First-principles data

Task: estimate the r²SCAN result for Au1 Ni1 Sb1 Sn1 in #156.
Answer: resistivity ρ at 300 K 12.9 μΩ·cm